Computed values

Compound & System & Method & Remark & Difference in gas-referenced transition-state energy between the covered and clean surfaces (covered − clean) [eV] \\
\hline
decomposition of HCOOH* to HCOO* + H* over Mo(321) in the presence of coadsorbed cyclopentadienyl (Cp) at 2.4 nm⁻² & simulation cell of 1.67 nm² in the surface plane & r²SCAN+rVV10//rev-vdW-DF2 & the same calculation in rev-vdW-DF2 missed its lab check on clean surfaces' barriers; the layer has a lower arrangement that the search missed; the clean surface's cell may differ in width & -0.26 \\
H2O* → OH* + H* on acac-precovered Ir(211) (1.6 acac/nm²) & 1.82 nm² cell, acac: acetylacetonate & rev-vdW-DF2 & this method missed its lab check on clean surfaces' barriers; the layer has a lower arrangement that the search missed; counts from the reactant's rearranged layer; the top may be too high, as its layer is in a higher form than the reactant's; the search may have missed a lower arrangement of the layer; the clean surface's cell may differ in width & 0.05 \\
reaction AlH3(N(CH3)3)* → AlH2(N(CH3)3)* + H* on Al-terminated RuAl(100) precovered with 1.9 chd per nm² & 1.61 nm² cell, chd: 1,3-cyclohexadiene & optB88-vdW//rev-vdW-DF2 & the same calculation in rev-vdW-DF2 missed its lab check on clean surfaces' barriers; the clean surface's cell may differ in width & -0.37 \\
elementary step RhCl(CO)2* → RhCl(CO)* + CO* over the Al/Rh termination of RhAl(110) after deposition of 15.8 Al atoms per nm² & simulation cell of 1.01 nm² in the surface plane & r²SCAN+rVV10//rev-vdW-DF2 & the same calculation in rev-vdW-DF2 missed its lab check on clean surfaces' barriers; the barrier may be far too high, as the path may not begin at the reactant's lowest pose; the saddle has no imaginary mode on a rigid slab; the surface itself rearranges; the clean surface's value is doubtful & -0.05 \\
adsorbed Ru(acac)2(CO)2 → adsorbed Ru(CH3C(O)CHC(CH2)O)(acac)(CO)2 + adsorbed H on Ru(10-15) pre-covered by NH at 5.9 nm⁻² & 1.69 nm² cell, acac: acetylacetonate & r²SCAN+rVV10//rev-vdW-DF2 & the same calculation in rev-vdW-DF2 missed its lab check on clean surfaces' barriers; the search may have missed a lower arrangement of the layer; it binds differently on the clean surface & 1.89 \\
reaction Sc(N(CH3)2)3* → Sc(N(CH3)2)2* + N(CH3)2* on Al/Sc-terminated Al3Sc(111) precovered with 3.4 CH3CH(CH2)CH3 per nm² & simulation cell of 2.03 nm² in the surface plane & r²SCAN+rVV10//rev-vdW-DF2 & the same calculation in rev-vdW-DF2 missed its lab check on clean surfaces' barriers; the saddle has no imaginary mode on a rigid slab; it binds differently on the clean surface & 2.51 \\
the reaction MoO* → Mo* + O* on Si-terminated Mo3Si(110) precovered with 14.8 Si per nm² & 1.35 nm² cell & RPBE//rev-vdW-DF2 & the layer has a lower arrangement that the search missed; the barrier may be too high, as the path starts above the reactants' lowest state; the saddle has no imaginary mode on a rigid slab; a lower path, on which other bonds change too, may exist & -0.62 \\
elementary step Ni(CO)4* → Ni(CO)3* + CO* on NiSi(111) (Ni/Si termination) precovered with 2.6 N(CH3)2 per nm² & simulation cell of 1.16 nm² in the surface plane & r²SCAN+rVV10//rev-vdW-DF2 & the same calculation in rev-vdW-DF2 missed its lab check on clean surfaces' barriers; the layer rearranges into a higher form than its reference, and a lower one may exist; it binds differently on the clean surface; the clean surface's value is doubtful & 0.99 \\
SiH3CH3* dissociation to SiH2CH3* + H* on the Ru/Si termination of CsCl-type RuSi(110), O-precovered at 13.4 nm⁻² & simulation cell of 0.97 nm² in the surface plane & optB88-vdW//rev-vdW-DF2 & the same calculation in rev-vdW-DF2 missed its lab check on clean surfaces' barriers; the layer has a lower arrangement that the search missed; the surface itself rearranges; counts from the reactant's rearranged layer; the top may be too high, as its layer is in a higher form than the reactant's; may include a further rebuilding of the surface; the barrier may be too low, as DFT didn't follow the whole path; it binds differently on the clean surface & 2.12 \\
elementary reaction Al(CH3)2Cl* → Al(CH3)Cl* + CH3* on the Al-terminated (001) surface of θ-phase CuAl2 with chlorine preadsorbed at 8.2 atoms/nm² & simulation cell of 1.46 nm² in the surface plane & optB88-vdW//rev-vdW-DF2 & the same calculation in rev-vdW-DF2 missed its lab check on clean surfaces' barriers; the surface itself rearranges; the layer rearranges into a higher form than its reference, and a lower one may exist; only an estimate, as no saddle converged; it binds differently on the clean surface & 2.43 \\
the reaction Al(CH3)3* → Al(CH3)2* + CH3* on Rh(111) precovered with 1.3 acac per nm² & 1.57 nm² cell, acac: acetylacetonate & RPBE//rev-vdW-DF2 & the clean surface's cell may differ in width; the top lies below the separated reactants or products & 0.12 \\
surface reaction SiH2Cl2* → SiH2Cl* + Cl* over IrSi(011), Si-terminated, axes b < a < c, with a preadsorbed Si density of 7.6 per nm² & simulation cell of 1.57 nm² in the surface plane & RPBE//rev-vdW-DF2 & the clean surface's value is doubtful; it binds differently on the clean surface & 0.62 \\